[r²SCAN+SOC] Ca3Au9Sn2 in C2/m, neutral He interstitial, 28-atom cell: density of electronic states g(E) within roughly 0.4 eV on either side of the Fermi level = 0.338 states/eV per atom
[r2SCAN] Sn2Cu5Sc in P4/mmm, neutral tin vacancy (VSn) (12-fold site), 32-atom cell (remark: doubtful: the cell isn't fully relaxed): density of electronic states g(E) within roughly 0.4 eV on either side of the Fermi level = 0.354 states/eV per atom
[r2SCAN] AgCo4Se8 in I-4m2, neutral selenium interstitial (Se_{i}), 26-atom cell: density of electronic states g(E) within roughly 0.4 eV on either side of the Fermi level = 0.417 states/eV per atom
[r²SCAN+SOC] AlPtLi2 in F-43m (remark: doubtful): density of electronic states g(E) within roughly 0.4 eV on either side of the Fermi level = 0.323 states/eV per atom
[PBEsol] Ti3Ru2 in P4/mmm: density of electronic states g(E) within roughly 0.4 eV on either side of the Fermi level = 0.599 states/eV per atom
[HSE06] InPdPtY in P6_3mc, strontium substitutional on yttrium (SrY), 1 in 8: density of electronic states g(E) within roughly 0.4 eV on either side of the Fermi level = 0.458 states/eV per atom
[rVV10] ordered Hf0.5Zr0.25Ti0.25Se2 in P1, chlorine substitutional on selenium (ClSe) (site 4 of 8), 1 in 16 (remark: doubtful: it relaxed to a cell whose proportions differ from the given one's by over 8%): density of electronic states g(E) within roughly 0.4 eV on either side of the Fermi level = 0.362 states/eV per atom
[HSE06] Ni5RuTa2 in Cmmm: density of electronic states g(E) within roughly 0.4 eV on either side of the Fermi level = 0.314 states/eV per atom
[HSE03] C54 titanium disilicide, magnesium substitutional on titanium (MgTi), 12.5% Mg: density of electronic states g(E) within roughly 0.4 eV on either side of the Fermi level = 0.298 states/eV per atom
[r2SCAN] Sc6Ge2PS3 in P-1, chlorine substitutional on sulfur (ClS) (site 2 of 2), 1 in 9: density of electronic states g(E) within roughly 0.4 eV on either side of the Fermi level = 0.264 states/eV per atom
[r2SCAN] NiIr7 in Fm-3m, ruthenium substitutional on iridium (RuIr) (next to 12 Ir), 1 in 28: density of electronic states g(E) within roughly 0.4 eV on either side of the Fermi level = 0.852 states/eV per atom, spin polarization ratio near the Fermi energy = -10.09 %, net spin magnetisation per cell = 11.24 μ_B, largest atomic spin magnetic moment = 1.152 μ_B
[PBEsol] IrBa2O4 in I4/mmm, rubidium substitutional on barium (RbBa), 1 in 10: density of electronic states g(E) within roughly 0.4 eV on either side of the Fermi level = 0.485 states/eV per atom
[r²SCAN+SOC] FeB-type TiSi in Pnma, Cd substituting for Si, 1 in 16: density of electronic states g(E) within roughly 0.4 eV on either side of the Fermi level = 0.446 states/eV per atom
[MS2] Zr2Ge in I4/mcm: density of electronic states g(E) within roughly 0.4 eV on either side of the Fermi level = 0.568 states/eV per atom
[WC] Au12Ge in Im-3, palladium substitutional on gold (PdAu), 1 in 24 (remark: doubtful): density of electronic states g(E) within roughly 0.4 eV on either side of the Fermi level = 0.358 states/eV per atom
[r2SCAN] ZnNi3La2Si4 in P-4m2, neutral silicon-on-nickel antisite (SiNi) (4-fold site), 30-atom cell: density of electronic states g(E) within roughly 0.4 eV on either side of the Fermi level = 0.334 states/eV per atom
[mBEEF] Al2InTiN4 in Pm: density of electronic states g(E) within roughly 0.4 eV on either side of the Fermi level = 0.267 states/eV per atom, spin polarization ratio near the Fermi energy = 58.76 %, largest atomic spin magnetic moment = 0.568 μ_B
[HSE06] NaCl-type InAs, Br incorporated on the As sublattice, 1 in 16 (remark: doubtful): density of electronic states g(E) within roughly 0.4 eV on either side of the Fermi level = 0.418 states/eV per atom
[PBEsol] Ba3NbFe2O9 in P-3m1, La substituting for Ba (site 2 of 2), 16.7% La (remark: doubtful: the cells may differ in a second way, such as a distortion that only some of them made, so their differences needn't come from the stated change): density of electronic states g(E) within roughly 0.4 eV on either side of the Fermi level = 0.226 states/eV per atom, spin polarization ratio near the Fermi energy = -80.88 %, net spin magnetisation per cell = 13 μ_B, largest atomic spin magnetic moment = 3.411 μ_B
[HSE06] Ca2N in R-3m, C substituting for N, 1 in 16: density of electronic states g(E) within roughly 0.4 eV on either side of the Fermi level = 0.235 states/eV per atom
[HSE06] MoVTa4C4 in P-1: density of electronic states g(E) within roughly 0.4 eV on either side of the Fermi level = 0.436 states/eV per atom
[HSEsol] CuPd6As in C2/m, zinc substitutional on copper (ZnCu), 1 in 4: density of electronic states g(E) within roughly 0.4 eV on either side of the Fermi level = 0.376 states/eV per atom
[r2SCAN] PdCu2Ag6 in Immm: density of electronic states g(E) within roughly 0.4 eV on either side of the Fermi level = 0.257 states/eV per atom, mixing energy relative to PdCu8 and PdAg8 in the I4/mmm structure = 70.87 meV/atom
[PBEsol] AgRu4MoNb2 in P4/mmm, neutral ruthenium-on-silver antisite (RuAg), 32-atom cell: density of electronic states g(E) within roughly 0.4 eV on either side of the Fermi level = 0.828 states/eV per atom
[r²SCAN+SOC] NbTaHfN3 in P3m1, neutral niobium vacancy (VNb) (site 2 of 2), 48-atom cell: density of electronic states g(E) within roughly 0.4 eV on either side of the Fermi level = 0.299 states/eV per atom
[PBEsol] In2PtLi in Fm-3m: density of electronic states g(E) within roughly 0.4 eV on either side of the Fermi level = 0.232 states/eV per atom
[HSE12s] Ir11PdTa4 in Amm2, close pair: density of electronic states g(E) within roughly 0.4 eV on either side of the Fermi level = 0.281 states/eV per atom
[r2SCAN] NbAgIn2 in P4/mmm, neutral In vacancy, 32-atom cell: density of electronic states g(E) within roughly 0.4 eV on either side of the Fermi level = 0.360 states/eV per atom
[PBEsol] ordered Hf0.25Ti0.75C in Cmce: density of electronic states g(E) within roughly 0.4 eV on either side of the Fermi level = 0.264 states/eV per atom, mixing energy relative to TiC and HfC in the P63/mmc structure = 35.39 meV/atom
[HSE06] RuV11 in Immm: density of electronic states g(E) within roughly 0.4 eV on either side of the Fermi level = 1.029 states/eV per atom
[TM] Sn3Si5CGe7 in Cm, neutral germanium vacancy (VGe) (site 1 of 7), 48-atom cell: density of electronic states g(E) within roughly 0.4 eV on either side of the Fermi level = 0.158 states/eV per atom
[PBEsol] TiZrHf3Se9Cl, two-dimensional structure, middle pair: density of electronic states g(E) within roughly 0.4 eV on either side of the Fermi level = 0.349 states/eV per atom, energy change ΔE on forming the pair from isolated defects = 0.275 eV